[r2SCAN] Cu2AlSi2As3Se2 (space group Imm2), (010) surface: work function = 4.31 eV
[r2SCAN] Hf5 N10 Y4 (space group #10), (211) facet: work function = 2.01 eV
[PBEsol] Al3 V1 Zr2 (space group #166), (11-20) facet: work function = 4.22 eV
[PBEsol] B3 Cu1 Ir4 (space group #140), (001) facet: work function = 4.28 eV
[r2SCAN] Al1 Fe2 Ir4 Mg1 (space group #123), (112) facet: work function = 4.81 eV
[r2SCAN] GdAl3 (space group Pm-3m), (111) surface: work function = 3.87 eV
[r2SCAN] Pt6 Sc1 Zn1 (space group #123), (112) facet: work function = 4.96 eV
[r2SCAN] Li1 Mg2 Ni1 (space group #225), (311) facet, non-spin-polarized: work function = 3.14 eV
[r2SCAN] B2 HfNi, (210) facet, non-spin-polarized: work function = 3.77 eV
[r2SCAN] Al1 Cu4 Sr1 (space group #65), (201) facet: work function = 3.28 eV
[r2SCAN] Au1 In2 Pd1 (space group #225), (311) facet: work function = 4.34 eV
[r2SCAN] divanadium phosphide (space group #62), (001) facet: work function = 4.48 eV
[r2SCAN] ditantalum silicide (space group #140), (332) facet: work function = 4.31 eV
[r²SCAN+rVV10] Cs1 Ge2 Pd1 Rb1 (space group #51), (101) facet: work function = 1.73 eV
[r2SCAN] Nb2 Re1 (space group #139), (213) facet: work function = 3.84 eV
[r2SCAN] Mg1 Ni4 Zr1 (space group #216), (110) facet, non-spin-polarized: work function = 4.10 eV
[r2SCAN] Al1 Ga2 Hf1 (space group #139), (213) facet: work function = 4.05 eV
[r2SCAN] Co2 Ge1 Mn2 Ni2 Sn1 (space group #166), (11-20) facet: work function = 4.56 eV
[r2SCAN] Rh3 Y1 (space group #166), (01-15) facet: work function = 3.96 eV
[r2SCAN] half-Heusler ZrRuSb, (110) facet: work function = 3.91 eV
[r2SCAN] B3 Cr1 Ni1 (space group #63), (010) facet: work function = 5.05 eV
[r²SCAN+rVV10] TiVGa6 (space group P4/mmm), (113) surface: work function = 4.29 eV
[r2SCAN] Hf2 Re5 W1 Y1 (space group #20), (100) facet: work function = 4.05 eV
[r2SCAN] Cu1 N1 Zr2 (space group #194), (10-11) facet: work function = 3.85 eV